r²SCAN run on VGa in P4/mmm finished: intensity reflection coefficient at 450 nm = 53 %, intensity reflection coefficient at 550 nm = 50 %, intensity reflection coefficient at 633 nm = 48 %, intensity reflection coefficient at 650 nm = 48 %
r²SCAN run on EuCu₂Ga₃ in P6/mmm finished: electronic DOS at the Fermi energy = 0.39 per eV per atom